Formula & Case & Method & Remark & Isotropic hyperfine coupling A_iso of the ⁷³Ge nucleus [MHz] & Uniaxial part (A∥ − A_iso)/2 of the Ge-73 hyperfine tensor [MHz] \\
\hline
diamond-cubic germanium & substitutional tantalum, at the measured lattice, charge -1, spin 1, about Td symmetry, nucleus: Ge with 4 Ge at 2.44 to 2.45 Å, 6.19 Å from the atom with the most spin, mean of 12 alike & HSE06 hybrid DFT & the isotropic part lacks core polarization & -0.39 & -0.07 \\